compound  case  functional  thickness t measured between outermost atomic centres [angstrom]  average outward displacement of the defect's nearest neighbors [angstrom]  largest displacement magnitude among host-lattice atoms [angstrom]
TiZrI4  neutral Ti_Zr defect in a sheet, cell size N_atoms = 36  r²SCAN  4.244  -0.058  0.101